{"compound": "one H atom on free-standing monovacancy (V_C) graphene", "method": "transition-state theory on rev-vdW-DF2 on r²SCAN+rVV10 geometries", "remark": "not checked against measurements; only between two bound sites, not for getting free; leaving the opening costs more; rough, by a factor of ten or more; no tunnelling", "log10 of the rate of crossing the barrier through the sheet in s⁻¹ (from where it lands, 25 °C)": 2.7, "log10 of the rate of crossing the barrier through the sheet in s⁻¹ (from where it lands, 400 °C)": 8.6}
{"compound": "isolated Cl2 molecule on unsupported graphene with a V_6 pore (one hexagon removed) lined by 6 N atoms in place of C", "method": "transition-state theory on rev-vdW-DF2 on r²SCAN+rVV10 geometries", "remark": "not checked against measurements; rough, by a factor of ten or more; no tunnelling", "log10 of the rate of crossing the barrier through the sheet in s⁻¹ (per opening, from the gas at 1 bar, 25 °C)": -10.3, "log10 of the rate of crossing the barrier through the sheet in s⁻¹ (per opening, from the gas at 1 bar, 400 °C)": -1.9}
{"compound": "one P atom on free-standing monolayer h-BN with a single N vacancy", "system": "the relaxed defect's two sides differ, and one is called the upper", "method": "transition-state theory on r²SCAN+rVV10", "remark": "not checked against measurements; only between two bound sites, not for getting free; leaving the opening costs more; rough, by a factor of ten or more; no tunnelling", "log10 of the rate of crossing the barrier through the sheet in s⁻¹ (from where it lands from above, 25 °C)": -26.4, "log10 of the prefactor for crossing the barrier through the sheet in s⁻¹ (from where it lands from above, 25 °C)": 12.5, "log10 of the rate of crossing the barrier through the sheet in s⁻¹ (from where it lands from above, 400 °C)": -4.6, "log10 of the prefactor for crossing the barrier through the sheet in s⁻¹ (from where it lands from above, 400 °C)": 12.6}
{"compound": "one H2 molecule on free-standing monolayer h-BN with a ten-atom hole (two fused rings) whose 8 rim atoms each carry one H", "system": "the relaxed defect's two sides differ, and one is called the upper", "method": "transition-state theory on RPBE-D3(0) on r²SCAN+rVV10 geometries", "remark": "not checked against measurements; rough, by a factor of ten or more; no tunnelling", "log10 of the rate of crossing the barrier through the sheet in s⁻¹ (per opening, from the gas at 1 bar, 25 °C)": 8.0, "log10 of the rate of crossing the barrier through the sheet in s⁻¹ (per opening, from the gas at 1 bar, 400 °C)": 8.0}